{"formula": "InN", "sg": "Pbam", "xc": "Meep, on r2SCAN with the gap of HSE06", "polarization extinction ratio (PER) of the wire grid at 193 nm [dB]": 34.0, "wire-grid polarizer transmittance at 193 nm [%]": 29}
{"formula": "VNi2O4F", "sg": "P21/c", "xc": "r2SCAN+U", "decomposition energy ΔEd (compound minus competing phases) [meV per atom]": 35}
{"formula": "neodymium oxytungstate", "sg": "P2/c", "xc": "r2SCAN+U", "ΔHf [eV per atom]": -3.22, "experiment": "Nd2WO6 (C2/c): formation enthalpy -2831 kJ/mol"}
{"formula": "AlTiLiB6", "sg": "P6mm", "xc": "r²SCAN", "modulus of rigidity [GPa]": 128, "elastic modulus (E) [GPa]": 302}
{"formula": "MoInScO6", "sg": "Pbcn", "xc": "r2SCANh", "calculated Eg^dir [eV]": 3.33, "density [g/cm3]": 5.55, "decomposition energy ΔEd (compound minus competing phases) [meV per atom]": 70}
{"formula": "Y2LiS3", "sg": "C2/m", "xc": "r²SCAN", "density [g/cm3]": 3.79, "decomposition energy ΔEd (compound minus competing phases) [meV per atom]": 12, "cohesive energy per atom [eV per atom]": 5.29, "electronic DOS g(EF) [per eV per atom]": 0.31}
{"formula": "Be2CuBS4", "sg": "Pmn21", "case": "temperature: 300", "xc": "r²SCAN", "κL along the highest-κ direction at room temperature (r2SCAN, BTE) [W/(m K)]": 19.55, "Tr(κL)/3 of the isotopically pure material at room temperature (BTE, r2SCAN functional) [W/(m K)]": 18.02, "four-phonon contribution to the total scattering rate of heat-carrying phonons at room temperature (BTE, r2SCAN) [%]": 5.2, "phonon mean free path at 50% cumulative lattice thermal conductivity at room temperature (BTE, r2SCAN) [nm]": 311.2, "a-axis lattice thermal conductivity at room temperature (r2SCAN, phonon BTE) [W/(m K)]": 17.65, "lattice contribution to the thermal conductivity along b at room temperature (Boltzmann transport, r2SCAN meta-GGA) [W/(m K)]": 16.08}
{"formula": "Y2BC2", "sg": "I4/mmm", "xc": "r²SCAN", "electrical resistivity due to phonon scattering at room temperature in the direction of highest conductivity, calculated with r²SCAN [uOhm cm]": 15.36, "resistivity ratio of the least conductive to the most conductive direction at the r2SCAN level": 3.54, "ρph(77 K) from Ziman's formula with r2SCAN [uOhm cm]": 2.70, "temperature coefficient of the phonon-limited resistivity at room temperature in r2SCAN [% per K]": 0.445, "τ_Drude (300 K, r2SCAN) [fs]": 10.1, "intraband plasma energy at the r2SCAN level [eV]": 4.06}